Calculated properties

Crystal; Symmetry; Case; Method; Remark; γ_surf [J/m^2]
Au2 Ir1 Mg3(110); P4/mmm; film 13.4 angstroms in thickness; r2SCAN+SOC; doubtful: it includes the strain energy of another functional's geometry; 1.3
CaYPt2; P4/mmm; (110) surface, 12.2 Å film; r2SCAN+SOC; -; 1.0
Cd3Zn2S3Te2; I-4m2; (100) surface, 8.4 Å film; DFT-PBEsol; -; 0.3
Mo1 Pd4(101̄1); R3̄m; film 4.7 angstroms in thickness; DFT-r2SCAN; -; 1.9
Cd2Zn3Se5; I-4m2; (100) surface, 6.1 Å film; DFT-PBEsol; -; 0.4
Ba1 Ga4 Pd2 Rh1(112̄0); R3̄m; film 8.5 angstroms in thickness; MACE-MPA-0 (machine-learned potential); -; 0.8
Ir1 Rh1 Ta1(101̄0); P6₃/mmc; film 3.8 angstroms in thickness; rMS-RPBEl; doubtful: it includes the strain energy of another functional's geometry; 2.4
Ag8 Pt1(001); I4/mmm; film 4.0 angstroms in thickness; HISS; doubtful: it includes the strain energy of another functional's geometry; 1.0
Pb1 S2 Sn1(101̄0); P3̄m1; film 8.3 angstroms in thickness; DFT-PBEsol; doubtful: the cells may differ in a second way, such as a distortion that only some of them made, so their differences needn't come from the stated change; 0.4
Co3Ni2Al5; P4/mmm; (110) surface, 8.0 Å film; DFT-PBEsol; -; 2.2
Cs2 F5 O1 Sb1(100); I4mm; film 12.6 angstroms in thickness; DFT-r2SCAN; -; 0.1
Co3 O6 Rb1(010); C2/m; film 12.6 angstroms in thickness; DFT-PBEsol; -; 1.2
Ni2 Y1 Zn1(001); Pmma; film 6.5 angstroms in thickness; r2SCAN+rVV10; -; 1.2
α-OsP₄(010); -; film 14.0 angstroms in thickness; DFT-PBEsol; -; 1.7
Co3Ag2Cu2; I4mm; (100) surface, 4.0 Å film; DFT-PBEsol; -; 1.9
HfNiSi2; P4/nmm; (100) surface, 3.7 Å film; DFT-r2SCAN; -; 1.9